DFT results

1. 4H-carborundum, defect pair of a carbon interstitial and silicon-site boron, 4H polytype, charge 0, spin 1/2, on the hexagonal site of Si, about Cs symmetry, nucleus: C with 1 C at 1.52 Å and 3 Si at 1.86 to 1.99 Å, 1.52 Å from the atom with the most spin: DD-PBE0 on HSE06 geometries A<sub>iso</sub>(¹³C) -19.4 MHz, anisotropic ¹³C HFC A<sub>aniso</sub> (A∥ = A<sub>iso</sub> + 2A_aniso) 2.73 MHz, ∫(ρ↑ − ρ↓) dV over the atom's Voronoi cell 0.028 electrons